## CoPdSb$_2$ (space group P$\bar{3}$m1, trigonal), (0001) face, top layer Pd, then Sb
r²SCAN results
work function Φ: 4.04 eV

## Ta$_2$GaC (space group R3m, rhombohedral), (0001) face, top layer Ta, then C
r²SCAN results
work function Φ: 5.02 eV

## La2RhSi3 (space group P6/mmm), (0001) surface, ending in 2 La over RhSi3
r²SCAN results
work function Φ: 3.24 eV

## SrMgIn$_3$ (space group I$\bar{4}$m2, tetragonal), (001) face, top layer In, then MgIn
r²SCAN results
work function Φ: 4.23 eV

## Ca$_5$Zn$_3$ (space group I4/mcm, tetragonal), (110) face, top layer Zn, then 2 Ca
r²SCAN results
work function Φ: 3.17 eV

## Mn$_3$Al$_2$Si$_3$ (space group P$\bar{1}$, triclinic), (10$\bar{1}$) face, top layer MnAl, then Si
r²SCAN results
work function Φ: 4.36 eV

## Cu$_3$AsSe$_2$S$_2$ (space group C2, monoclinic), (001) face, top layer Cu, then Se
r²SCAN results
work function Φ: 4.49 eV

## Zr4Co2In5 (space group P2/m), (001) surface, ending in half a plane of In over In and Zr
r²SCAN results
work function Φ: 4.19 eV

## MgPd$_5$Te (space group P4/mmm, tetragonal), (100) face, top layer MgPd$_2$, then Pd$_3$Te
r²SCAN results
work function Φ: 4.40 eV

## NbWSeS$_3$ (space group Pm, monoclinic), (001) face, top layer Se, then S
r2SCAN+rVV10 results
work function Φ: 5.80 eV

## BaPd (space group Cmcm, orthorhombic), (110) face, top layer Ba, then Pd
r²SCAN results
work function Φ: 1.87 eV

## SrAuZn$_2$Al (space group Imm2, orthorhombic), (001) face, top layer Sr, then Au
r²SCAN results
work function Φ: 2.29 eV

## ScRh3 (space group Pm-3m), (111) surface, ending in ScRh3 over ScRh3
r²SCAN results
work function Φ: 4.27 eV

## barium monosilicide (space group Cmcm, orthorhombic), (010) face, top layer Ba, then Si
r²SCAN results
work function Φ: 1.52 eV

## L21 Au$_2$MnAl, (111) face, top layer Al, then Au
r²SCAN results
work function Φ: 4.52 eV

## Sc$_5$Ge$_3$ (space group P6$_3$/mcm, hexagonal), (0001) face, top layer Sc$_3$Ge$_3$, then 2 Sc
r²SCAN results
work function Φ: 4.16 eV

## Sc$_2$MgO (space group R$\bar{3}$m, rhombohedral), (10$\bar{1}$1) face, top layer Mg, then Sc
r²SCAN results
work function Φ: 3.53 eV

## La$_3$SnN$_2$ (space group Pmmn, orthorhombic), (011) face, top layer Sn, then La$_2$N
r2SCAN+rVV10 results
work function Φ: 2.90 eV

## D03 triiron silicide, (110) face, top layer Fe$_3$Si, then Fe$_3$Si
r²SCAN results
work function Φ: 4.73 eV

## Sr2Ca3Ag2 (space group C2/m), (100) surface, ending in Ca over Ca and SrAg
r²SCAN results
work function Φ: 2.79 eV

## FePd$_5$ (space group Cmmm, orthorhombic), (110) face, top layer half a plane of Fe, then Pd
r²SCAN results
work function Φ: 4.49 eV

## La$_3$Pt$_4$Ga$_4$ (space group Immm, orthorhombic), (001) face, top layer half a plane of LaPt$_2$, then La
r²SCAN results
work function Φ: 3.61 eV

## C15 HfCr$_2$, (111) face, top layer half a plane of Cr, then Hf
r²SCAN results
work function Φ: 3.31 eV

## Sc$_3$PtSi$_3$ (space group Pnma, orthorhombic), (100) face, top layer Sc, then PtSi
r²SCAN results
work function Φ: 3.67 eV